First-principles data

MgCo2(PO4)2F2 [P-1] / r2SCAN+U / stiffness matrix element C45 -0.8 GPa / stiffness matrix element C46 -9.2 GPa / stiffness matrix element C56 2.1 GPa
SrAg2AlSe4 [I222, orthorhombic] / r2SCAN+rVV10 / stiffness matrix element C11 106 GPa / stiffness matrix element C12 48.5 GPa / stiffness matrix element C13 35.6 GPa / stiffness matrix element C22 84.1 GPa / stiffness matrix element C23 33.1 GPa / stiffness matrix element C33 62.4 GPa
K2SiO2(NH2)2 [P2_1/c, monoclinic] / DFT (r2SCAN) / stiffness matrix element C11 39.6 GPa / stiffness matrix element C12 19.8 GPa / stiffness matrix element C13 17.3 GPa / stiffness matrix element C22 57.9 GPa / stiffness matrix element C23 23.1 GPa / stiffness matrix element C33 66.0 GPa
Sr2Ti6O11N2 [Cm, monoclinic] / DFT (r2SCAN) / stiffness matrix element C44 80.2 GPa / stiffness matrix element C55 43.2 GPa / stiffness matrix element C66 62.8 GPa / stiffness matrix element C15 10.3 GPa / stiffness matrix element C25 11.3 GPa / stiffness matrix element C35 16.1 GPa
Fe6GaAl5 [Cmmm, orthorhombic] / DFT (r2SCAN) / stiffness matrix element C11 206 GPa / stiffness matrix element C12 151 GPa / stiffness matrix element C13 81.3 GPa / stiffness matrix element C22 206 GPa / stiffness matrix element C23 81.0 GPa / stiffness matrix element C33 230 GPa
CaAgIn4 [Cmcm, orthorhombic] / DFT (r2SCAN) / stiffness matrix element C11 78.2 GPa / stiffness matrix element C12 32.2 GPa / stiffness matrix element C13 43.6 GPa / stiffness matrix element C22 92.7 GPa / stiffness matrix element C23 32.3 GPa / stiffness matrix element C33 74.4 GPa
AsTeSe3 [P2_1/m, monoclinic] / r2SCAN+rVV10 / stiffness matrix element C11 58.9 GPa / stiffness matrix element C12 22.0 GPa / stiffness matrix element C13 12.0 GPa / stiffness matrix element C22 101 GPa / stiffness matrix element C23 20.9 GPa / stiffness matrix element C33 39.6 GPa
TiO [P1] / r2SCAN+U / stiffness matrix element C45 -15.4 GPa / stiffness matrix element C46 5.0 GPa / stiffness matrix element C56 2.6 GPa
CaCo2Si2N [I4/mmm, tetragonal] / DFT (r2SCAN) / stiffness matrix element C11 194 GPa / stiffness matrix element C12 123 GPa / stiffness matrix element C13 115 GPa / stiffness matrix element C33 319 GPa / stiffness matrix element C44 66.4 GPa / stiffness matrix element C66 88.3 GPa
Sr2FeN2 [P-1] / DFT (r2SCAN) / stiffness matrix element C45 3.9 GPa / stiffness matrix element C46 0.9 GPa / stiffness matrix element C56 -2.7 GPa
BaCdAs2O7 [P-1, triclinic] / DFT (r2SCAN) / stiffness matrix element C44 23.2 GPa / stiffness matrix element C55 32.0 GPa / stiffness matrix element C66 16.5 GPa / stiffness matrix element C14 -3.8 GPa / stiffness matrix element C15 -1.7 GPa / stiffness matrix element C16 1.7 GPa
GdRu2P2 [I4/mmm] / DFT (r2SCAN) / stiffness matrix element C11 340 GPa / stiffness matrix element C12 133 GPa / stiffness matrix element C13 90.1 GPa / stiffness matrix element C33 208 GPa / stiffness matrix element C44 95.9 GPa / stiffness matrix element C66 158 GPa
CaY2Te4 [P2/m] / r2SCAN+rVV10 / stiffness matrix element C44 24.6 GPa / stiffness matrix element C55 29.2 GPa / stiffness matrix element C66 27.1 GPa / stiffness matrix element C15 -12.5 GPa / stiffness matrix element C25 8.1 GPa / stiffness matrix element C35 -2.7 GPa
Ta8Nb2Al [P-1, triclinic] / DFT (r2SCAN) / stiffness matrix element C24 2.3 GPa / stiffness matrix element C25 -11.4 GPa / stiffness matrix element C26 -1.2 GPa / stiffness matrix element C34 -6.4 GPa / stiffness matrix element C35 10.5 GPa / stiffness matrix element C36 1.2 GPa
SrCrF6 [R-3, rhombohedral] / r2SCAN+U / stiffness matrix element C15 11.8 GPa
Cu2MgSiSe2S2 [C2, monoclinic] / DFT (r2SCAN) / stiffness matrix element C11 109 GPa / stiffness matrix element C12 61.4 GPa / stiffness matrix element C13 46.1 GPa / stiffness matrix element C22 101 GPa / stiffness matrix element C23 63.4 GPa / stiffness matrix element C33 112 GPa
ordered Ta0.0625Nb0.9375 [Cmmm, orthorhombic] / DFT (r2SCAN) / stiffness matrix element C11 257 GPa / stiffness matrix element C12 138 GPa / stiffness matrix element C13 135 GPa / stiffness matrix element C22 208 GPa / stiffness matrix element C23 181 GPa / stiffness matrix element C33 215 GPa
Ba8NiAgAu2 [P2/m, monoclinic] / DFT (r2SCAN) / stiffness matrix element C11 20.6 GPa / stiffness matrix element C12 9.6 GPa / stiffness matrix element C13 13.7 GPa / stiffness matrix element C22 26.4 GPa / stiffness matrix element C23 14.4 GPa / stiffness matrix element C33 25.0 GPa
Bi3Te2Se2 [C2/m, monoclinic] / r2SCAN+rVV10 / stiffness matrix element C11 52.0 GPa / stiffness matrix element C12 37.8 GPa / stiffness matrix element C13 23.4 GPa / stiffness matrix element C22 51.8 GPa / stiffness matrix element C23 24.9 GPa / stiffness matrix element C33 40.7 GPa
Fe3Ni12Ge [P4/mmm] / DFT (r2SCAN) / stiffness matrix element C11 300 GPa / stiffness matrix element C12 168 GPa / stiffness matrix element C13 167 GPa / stiffness matrix element C33 296 GPa / stiffness matrix element C44 138 GPa / stiffness matrix element C66 140 GPa
ordered YIn2.5Ga0.5 [Pbam, orthorhombic] / DFT (r2SCAN) / stiffness matrix element C11 99.2 GPa / stiffness matrix element C12 42.9 GPa / stiffness matrix element C13 43.9 GPa / stiffness matrix element C22 99.7 GPa / stiffness matrix element C23 41.3 GPa / stiffness matrix element C33 104 GPa
Ti2VGa3 [Immm, orthorhombic] / DFT (r2SCAN) / stiffness matrix element C11 189 GPa / stiffness matrix element C12 108 GPa / stiffness matrix element C13 51.8 GPa / stiffness matrix element C22 198 GPa / stiffness matrix element C23 59.0 GPa / stiffness matrix element C33 256 GPa
olivine-type Li2ZnI4 / r2SCAN+rVV10 / stiffness matrix element C44 9.3 GPa / stiffness matrix element C55 8.6 GPa / stiffness matrix element C66 9.7 GPa
Sr4SbI5 [C2/m, monoclinic] / r2SCAN+rVV10 / stiffness matrix element C44 14.6 GPa / stiffness matrix element C55 6.2 GPa / stiffness matrix element C66 8.6 GPa / stiffness matrix element C15 2.9 GPa / stiffness matrix element C25 -1.9 GPa / stiffness matrix element C35 -3.7 GPa
C12H13N3O [P-1] / r2SCAN+rVV10 / stiffness matrix element C45 -0.1 GPa / stiffness matrix element C46 -2.0 GPa / stiffness matrix element C56 -1.0 GPa
Ca2Ti2O5Se2 [C2/m, monoclinic] / DFT (r2SCAN) / stiffness matrix element C11 223 GPa / stiffness matrix element C12 44.7 GPa / stiffness matrix element C13 59.5 GPa / stiffness matrix element C22 225 GPa / stiffness matrix element C23 53.1 GPa / stiffness matrix element C33 122 GPa
La2SiO5 [C2/c] / DFT (r2SCAN) / stiffness matrix element C46 6.0 GPa
MgRh3 [Imm2] / DFT (r2SCAN) / stiffness matrix element C11 359 GPa / stiffness matrix element C12 103 GPa / stiffness matrix element C13 135 GPa / stiffness matrix element C22 384 GPa / stiffness matrix element C23 138 GPa / stiffness matrix element C33 336 GPa
ordered Hf0.25Ti0.75Ru [Pmmm, orthorhombic] / DFT (r2SCAN) / stiffness matrix element C44 157 GPa / stiffness matrix element C55 90.7 GPa / stiffness matrix element C66 91.8 GPa
Fe3Si2O8 [P2_1/c, monoclinic] / r2SCAN+U / stiffness matrix element C46 -9.0 GPa
Sr3AgAu3 [C2/m, monoclinic] / DFT (r2SCAN) / stiffness matrix element C11 65.6 GPa / stiffness matrix element C12 38.7 GPa / stiffness matrix element C13 35.9 GPa / stiffness matrix element C22 66.4 GPa / stiffness matrix element C23 37.1 GPa / stiffness matrix element C33 63.5 GPa
Cu6ZnGa2 [C2/m, monoclinic] / DFT (r2SCAN) / stiffness matrix element C44 69.7 GPa / stiffness matrix element C55 36.3 GPa / stiffness matrix element C66 79.9 GPa / stiffness matrix element C15 39.7 GPa / stiffness matrix element C25 -12.1 GPa / stiffness matrix element C35 -27.6 GPa